Calculated properties

With transition-state theory on r²SCAN+rVV10, we obtain for the reaction C4H11O2Si* + H2O → C4H12O3Si + H* at a full inhibitor layer of butyltrihydroxysilane (bound by Si(nBu)(OH)3 + H* → SiC4H11O2* + H2O; 2.8 per nm²) on non-crystalline SiO$_2$ with 4.1 surface OH groups per square nanometer (in-plane cell area 1.45 nm², pressure of the gas 10 Pa) (remark: this method missed its lab check on layers' densities and losses; one patch of a glass that a learned potential made; the slab has a lower form) an Arrhenius activation energy referenced to the adsorbed state at 250 °C of 1.64 eV, a base-10 logarithm of the Arrhenius A factor for reaction from the adsorbed precursor state in s⁻¹ at 250 °C of 11.4, a log10 of the surface reaction rate constant relative to the adsorbed state, k in s⁻¹, T = 250 °C of -4.4, a base-10 logarithm of the reverse rate coefficient in s⁻¹ at 250 °C of 1.5, an Arrhenius activation energy of the gaseous product's desorption step, 250 °C of 1.18 eV and a log10 of the prefactor of desorption of the gaseous product in s⁻¹ at 250 °C of 19.9.